{"compound": "SrLi₉Co₂", "space_group": "No. 191", "method": "GGA-PBEsol", "theoretical density [g/cm³]": 2.054, "mean nearest-neighbour distance [Å]": 2.623, "cell parameter a [Å]": 9.198, "cell parameter along the c axis [Å]": 2.957, "average distance from the Sr site to its 2 nearest neighbors [Å]": 2.957}
{"compound": "HfZrTi₂Se₈", "space_group": "No. 6", "method": "GGA-PBEsol", "theoretical density [g/cm³]": 6.538, "mean nearest-neighbour distance [Å]": 2.603, "cell parameter a [Å]": 6.766, "cell length b [Å]": 3.782, "cell parameter along the c axis [Å]": 10.42, "angle between the a and c axes of the conventional cell [degrees]": 108.2}
{"compound": "Hf₅NbC₄", "space_group": "No. 164", "method": "GGA-PBEsol", "theoretical density [g/cm³]": 11.81, "mean nearest-neighbour distance [Å]": 2.213, "cell parameter a [Å]": 3.231, "cell parameter along the c axis [Å]": 16.08, "average distance from the Nb site to its 6 nearest neighbors [Å]": 2.275}
{"compound": "CdIn", "space_group": "P-6m2", "method": "GGA-PBE", "theoretical density [g/cm³]": 7.356, "mean nearest-neighbour distance [Å]": 3.280, "cell parameter a [Å]": 3.280, "cell parameter along the c axis [Å]": 5.505, "average distance from the In site to its 12 nearest neighbors [Å]": 3.311}
{"compound": "LiFeO₂", "space_group": "No. 166", "observed": "LiFeO2 (cubic, Fm-3m): density 4.368 g/cm³ (single crystal)", "method": "GGA-PBEsol", "theoretical density [g/cm³]": 4.968, "mean nearest-neighbour distance [Å]": 1.959, "cell parameter a [Å]": 2.797, "cell parameter along the c axis [Å]": 14.03, "average distance from the Fe site to its 6 nearest neighbors [Å]": 1.921}
{"compound": "Sn₅MgS₆", "space_group": "No. 99", "method": "r²SCAN+rVV10", "theoretical density [g/cm³]": 4.488, "mean nearest-neighbour distance [Å]": 2.645, "cell parameter a [Å]": 4.865, "cell parameter along the c axis [Å]": 12.67, "average distance from the S site to its 4 nearest neighbors [Å]": 2.675}
{"compound": "WNbCN", "space_group": "No. 187", "method": "GGA-PBEsol", "theoretical density [g/cm³]": 10.41, "mean nearest-neighbour distance [Å]": 2.074, "cell parameter a [Å]": 3.592, "cell parameter along the c axis [Å]": 4.323, "average distance from the W site to its 5 nearest neighbors [Å]": 2.109}
{"compound": "ordered W₀.₅Mo₀.₅S₃", "space_group": "No. 38", "method": "GGA-PBEsol", "theoretical density [g/cm³]": 3.318, "mean nearest-neighbour distance [Å]": 2.153, "cell parameter a [Å]": 7.368, "cell parameter along the c axis [Å]": 5.844, "S-site bond distance averaged over the first neighbor shell [Å]": 2.185}
{"compound": "As4PI", "space_group": "P4mm", "method": "rev-vdW-DF2", "theoretical density [g/cm³]": 5.226, "mean nearest-neighbour distance [Å]": 2.533, "cell parameter a [Å]": 3.546, "As-site bond distance averaged over the first neighbor shell [Å]": 3.080}
{"compound": "SbGaAl₂N₄", "space_group": "No. 6", "method": "GGA-PBEsol", "theoretical density [g/cm³]": 5.033, "mean nearest-neighbour distance [Å]": 1.938, "cell parameter a [Å]": 5.425, "cell length b [Å]": 3.215, "cell parameter along the c axis [Å]": 5.719, "angle between the a and c axes of the conventional cell [degrees]": 94.37}
{"compound": "HfW₂ZrN₂", "space_group": "No. 99", "method": "DFT-LDA", "theoretical density [g/cm³]": 14.17, "mean nearest-neighbour distance [Å]": 2.173, "cell parameter a [Å]": 3.111, "cell parameter along the c axis [Å]": 8.056, "Zr-site bond distance averaged over the first neighbor shell [Å]": 2.230}
{"compound": "RbNbF₃", "space_group": "No. 221", "system": "+2.4% strain applied along the [110] axis", "method": "GGA-PBE", "theoretical density [g/cm³]": 4.733, "mean nearest-neighbour distance [Å]": 2.344, "shortest Rb nearest-neighbour distance [Å]": 3.007, "longest center-to-vertex distance in the Rb coordination polyhedron [Å]": 3.154, "mean ε_trans [%]": -1.223}
{"compound": "AuInBr₄", "space_group": "No. 166", "method": "PBE+D3(BJ)", "theoretical density [g/cm³]": 6.269, "mean nearest-neighbour distance [Å]": 2.828, "cell parameter a [Å]": 4.078, "cell parameter along the c axis [Å]": 69.67, "average distance from the Br site to its 3 nearest neighbors [Å]": 2.830}
{"compound": "Ti₂C", "space_group": "No. 227", "system": "under biaxial strain of -0.8% in the (110) plane", "method": "GGA-PBEsol", "theoretical density [g/cm³]": 4.635, "mean nearest-neighbour distance [Å]": 2.080, "shortest C nearest-neighbour distance [Å]": 2.079, "longest center-to-vertex distance in the C coordination polyhedron [Å]": 2.087, "strain perpendicular to the (110) plane [%]": 0.473}
{"compound": "GeBi2Te4", "space_group": "I-4m2", "observed": "GeBi2Te4 (hexagonal, R-3m): density 7.54 g/cm³ (experimental density)", "method": "GGA-PBEsol", "theoretical density [g/cm³]": 7.331, "mean nearest-neighbour distance [Å]": 3.002, "cell parameter a [Å]": 6.135, "cell parameter along the c axis [Å]": 12.05, "average distance from the Bi site to its 6 nearest neighbors [Å]": 3.085}
{"compound": "delta-WC", "observed": "density 15.7 g/cm³ (α, hexagonal, 293 K), a = 2.903, c = 2.837 Å", "method": "GGA-PBEsol", "theoretical density [g/cm³]": 15.79, "mean nearest-neighbour distance [Å]": 2.192, "cell parameter a [Å]": 2.899, "cell parameter along the c axis [Å]": 2.829, "average distance from the W site to its 6 nearest neighbors [Å]": 2.192}